| formula | space group | case | theory | remark | result |
|---|---|---|---|---|---|
| ordered Hg₀.₇₅Zn₀.₂₅Se | R3m, no. 160 | -1% biaxial strain in the (11-20) plane | r2SCANh | - | computed electronic band gap 0.21 eV |
| La2 Si1 Zn1 | Amm2, no. 38 | - | PET-OMAD-S (machine-learned potential) | - | incompressibility 57 GPa |
| Ga2AlInAs3Sb | Cm | - | AK13 | - | average electron effective mass 0.09 m₀ |
| Ca2PdZn2 | Immm | - | r²SCAN | - | volume 21.8 Å³/atom |
| Au1 P1 Sr1 | P-6m2, no. 187 | - | PBEsol | - | volume 22.5 Å³/atom |
| Al2 Cu1 Ru1 | Cmmm, no. 65 | - | PBEsol+DMFT | - | long-time d-shell moment in the paramagnet (maximum over sites) 0.069 μB; highest instantaneous on-site magnetic moment of the d electrons 1.357 μB; mass enhancement m*/m 1.076 |
| Fe1 V3 | Pm-3n, no. 223 | - | HSE06 | without LO-TO splitting | highest Γ-point phonon frequency 372 cm-1 |
| Cs2PbZn2S4 | C2/m | - | r²SCAN | - | cell length a 15.96 Å; lattice parameter b 4.097 Å; c 8.165 Å; D_calc 4.843 g/cm3; mean distance to the closest neighbouring atom 2.659 Å; lattice parameter β (conventional cell) 109.9 degrees |
| Ag1 Au2 W1 | P4/mmm, no. 123 | - | HSE06 | - | Debye temperature Θ_D from the average sound velocity 222.3 K |
| Bi3 Br2 I1 Sr6 | C2/m, no. 12 | +3% biaxial strain in the (001) plane | MACE-MPA-0 (machine-learned potential) | without LO-TO splitting | highest Γ-point phonon frequency 115 cm-1 |
| Ag1 F6 K1 Ti1 | P312, no. 149 | - | PBEsol | - | G_VRH 7.97 GPa; VRH Young's modulus 21.42 GPa; elastic stiffness coefficient c11 48.48 GPa; elastic stiffness coefficient c12 34.86 GPa; elastic stiffness coefficient c13 14.32 GPa |
| Cd6Te5Se | Cm | +0.75% biaxial strain in the (010) plane | PBEsol | without LO-TO splitting | highest Γ-point phonon frequency 172 cm-1 |
| RuIr7 | Fm-3m | - | HSE06 | - | G_VRH 279.3 GPa; VRH Young's modulus 677.4 GPa; elastic stiffness coefficient c11 688.4 GPa; elastic stiffness coefficient c12 245.3 GPa; elastic stiffness coefficient c44 326.1 GPa; polycrystalline Poisson's ratio ν (Hill average) 0.213 |
| ordered Al₀.₅Ga₀.₅N | R3m, no. 160 | -1.6% biaxial strain in the (0001) plane | vdW-DF-C09 | - | volume 10.8 Å³/atom |
| Ag2 Ge1 S1 Te2 | Cmc2₁, no. 36 | at 1 GPa | PBEsol | without LO-TO splitting | highest Γ-point phonon frequency 315 cm-1 |
| As1 Be1 P1 Sn1 | I2₁2₁2₁, no. 24 | - | LDA | - | E_form -0.20 eV atom⁻¹ |
| NbVRuC | P-6m2 | - | PBEsol | - | incompressibility 263 GPa |
| Se5 Sn3 Te1 | R3, no. 146 | +0.75% biaxial strain in the (0001) plane | r2SCAN+rVV10+SOC | - | volume 27.7 Å³/atom |
| ordered In₀.₄Ga₀.₆N | I-4m2, no. 119 | - | PET-MAD-S 1.6+D3(BJ) (machine-learned potential) | - | incompressibility 170 GPa |
| Al3 Ru1 Ta2 | R-3m, no. 166 | - | LAK | - | E_form -0.54 eV atom⁻¹ |
| Al2 Cu3 O6 Sc1 | C2/m, no. 12 | - | PBEsol | - | S-wave velocity of the polycrystalline material 3.683 km s⁻¹; Debye temperature Θ_D from the average sound velocity 556.2 K |
| As1 Bi1 Se3 | R3m, no. 160 | at 3 GPa | MACE-MPA-0+D3(BJ) (machine-learned potential) | without LO-TO splitting | highest Γ-point phonon frequency 237 cm-1 |
| In1 O4 Sb1 | P2₁/c, no. 14 | - | r2SCAN+D3(BJ) | - | volume 12.1 Å³/atom |
| Ga1 La1 Ni2 | R-3m, no. 166 | - | rSCAN | - | computed electronic band gap 0.00 eV |